DFT results

Ra2Sr4NiPdO10 (C2/m, No. 12) / N12 (remark: doubtful: it includes the strain energy of another functional's geometry) / heat of formation: -1.93 eV/atom
Y2PtAl (P4/mmm, No. 123) / r2SCAN+D3(BJ)+SOC / heat of formation: -0.86 eV/atom
CaSc2In3 (P4/mmm, No. 123) / hybrid DFT (HSE06) (remark: doubtful: it includes the strain energy of another functional's geometry) / heat of formation: -0.47 eV/atom
Ti6AlGaC (F-43m, No. 216) / DFT (r2SCAN) / heat of formation: -0.50 eV/atom